| compound | symmetry | theory | result |
|---|---|---|---|
| Ho2Ni12As7 | P-6, no. 174 | r²SCAN | crystallographic density Dx 9.15 g/cc; energy relative to competing phases -7 meV atom⁻¹; D(EF) 0.52 per eV per atom |
| Li2Sr3Sc2O5Te2 | I4/mmm, no. 139 | r²SCAN | crystallographic density Dx 4.66 g/cc; energy relative to competing phases 78 meV atom⁻¹; E_coh 5.31 eV atom⁻¹ |
| Y7AlSi8O28 | C2, no. 5 | PBE0 | crystallographic density Dx 4.00 g/cc |
| Ag2SiSe3 | Cmc21 | r2SCAN+rVV10 | crystallographic density Dx 5.50 g/cc; energy relative to competing phases 40 meV atom⁻¹; E_coh 3.50 eV atom⁻¹ |
| Li6Ag4Cd2In7AsSe4S16 | I-4, no. 82 | r2SCAN+rVV10 | crystallographic density Dx 4.23 g/cc; energy relative to competing phases 53 meV atom⁻¹; E_coh 3.45 eV atom⁻¹ |
| BaSrBiScO6 | I-4 | r²SCAN | crystallographic density Dx 6.68 g/cc; energy relative to competing phases 15 meV atom⁻¹; E_coh 5.38 eV atom⁻¹ |
| calcium-ferrite-type CaGa2O4 | Pnma, no. 62 | r²SCAN | crystallographic density Dx 5.63 g/cc; energy relative to competing phases 8 meV atom⁻¹; E_coh 5.18 eV atom⁻¹ |
| NaPdP2 | C2/c, no. 15 | r²SCAN | crystallographic density Dx 4.55 g/cc; E_coh 3.51 eV atom⁻¹ |
| MnIrSi2 | Fm-3m, no. 225 | r²SCAN | crystallographic density Dx 10.67 g/cc; energy relative to competing phases 210 meV atom⁻¹; E_coh 5.30 eV atom⁻¹; D(EF) 0.13 per eV per atom |
| Hf35TlSn3GeC28Sb10 | P3, no. 143 | r²SCAN | crystallographic density Dx 10.71 g/cc; energy relative to competing phases 20 meV atom⁻¹; E_coh 7.00 eV atom⁻¹; D(EF) 0.17 per eV per atom |
| Sc2SeS2 | Immm, no. 71 | r²SCAN | crystallographic density Dx 3.39 g/cc; energy relative to competing phases 13 meV atom⁻¹; E_coh 5.41 eV atom⁻¹ |
| W3Sb2O12 | R32, no. 155 | r2SCAN+U+rVV10 | crystallographic density Dx 6.79 g/cc; energy relative to competing phases 42 meV atom⁻¹ |
| Ba7Ca8GeO16 | Pmn2_1, no. 31 | r2SCAN0 | crystallographic density Dx 4.80 g/cc; energy relative to competing phases 108 meV atom⁻¹ |
| Cs2Ge2O3 | I213 | r2SCAN+rVV10 | crystallographic density Dx 4.91 g/cc; energy relative to competing phases 56 meV atom⁻¹; E_coh 4.22 eV atom⁻¹ |
| BaCd4Al12Se9S12 | Fmm2 | r2SCAN+rVV10 | crystallographic density Dx 3.65 g/cc; energy relative to competing phases 38 meV atom⁻¹; E_coh 4.11 eV atom⁻¹ |
| La2MnO4 | I4/mmm | r²SCAN | crystallographic density Dx 6.71 g/cc; E_coh 6.30 eV atom⁻¹; D(EF) 0.123 per eV per atom |
| Na2BiNbO6 | R3, no. 146 | r²SCAN | crystallographic density Dx 5.94 g/cc; E_coh 4.76 eV atom⁻¹ |
| ZrCl (zirconium monochloride) | R-3m, no. 166 | r2SCAN+rVV10 | crystallographic density Dx 4.64 g/cc; E_coh 5.23 eV atom⁻¹; D(EF) 0.231 per eV per atom |
| YCu2 | P6/mmm, no. 191 | r²SCAN | crystallographic density Dx 6.57 g/cc; energy relative to competing phases 9 meV atom⁻¹; E_coh 4.21 eV atom⁻¹; D(EF) 0.51 per eV per atom |
| Ca4Sn3Te7 | R-3m, no. 166 | r2SCAN+rVV10 | crystallographic density Dx 5.22 g/cc; energy relative to competing phases 18 meV atom⁻¹; E_coh 3.83 eV atom⁻¹ |
| Ca17CuMo5ReO36 | P1 | r²SCAN | crystallographic density Dx 4.00 g/cc; energy relative to competing phases 20 meV atom⁻¹; E_coh 5.76 eV atom⁻¹ |
| EuY2Sc2HfO8(O2)2 | Cm, no. 8 | r²SCAN | crystallographic density Dx 6.11 g/cc; energy relative to competing phases 138 meV atom⁻¹; E_coh 6.37 eV atom⁻¹ |
| YZrN2 | R-3m, no. 166 | r²SCAN | crystallographic density Dx 6.57 g/cc; E_coh 6.82 eV atom⁻¹; D(EF) 0.233 per eV per atom |
| Hf8O13Se3 | P1, no. 1 | r²SCAN | crystallographic density Dx 9.78 g/cc; energy relative to competing phases 129 meV atom⁻¹; E_coh 7.23 eV atom⁻¹ |
| BaSrLuSi2O2S4F3 | P-4m2, no. 115 | r²SCAN | crystallographic density Dx 3.69 g/cc; energy relative to competing phases 175 meV atom⁻¹; E_coh 5.33 eV atom⁻¹ |
| ordered Hg0.75Zn0.25Te | P-43m, no. 215 | r2SCAN+rVV10 | crystallographic density Dx 7.42 g/cc; energy relative to competing phases 7 meV atom⁻¹; E_coh 1.99 eV atom⁻¹ |
| Cu3TaTe4 | P-43m | r2SCAN+rVV10 | crystallographic density Dx 7.12 g/cc; energy relative to competing phases -70 meV atom⁻¹; E_coh 4.14 eV atom⁻¹ |
| TiPd2Be | Fm-3m, no. 225 | r²SCAN | crystallographic density Dx 8.21 g/cc; energy relative to competing phases 85 meV atom⁻¹; E_coh 4.67 eV atom⁻¹; D(EF) 0.63 per eV per atom |
| ScNbNi6 | P-6m2, no. 187 | r²SCAN | crystallographic density Dx 8.38 g/cc; E_coh 5.13 eV atom⁻¹; D(EF) 0.304 per eV per atom |
| Mn2Fe2GeAs | Pmma, no. 51 | r²SCAN | crystallographic density Dx 7.08 g/cc; energy relative to competing phases 24 meV atom⁻¹; E_coh 3.98 eV atom⁻¹; D(EF) 0.33 per eV per atom |
| CsNi8Si8 | P4/m | r²SCAN | crystallographic density Dx 5.12 g/cc; E_coh 4.66 eV atom⁻¹; D(EF) 0.22 per eV per atom |
| Ta3WS8 | Cm, no. 8 | r2SCAN+rVV10 | crystallographic density Dx 7.10 g/cc; energy relative to competing phases 1 meV atom⁻¹; E_coh 5.97 eV atom⁻¹; D(EF) 0.23 per eV per atom |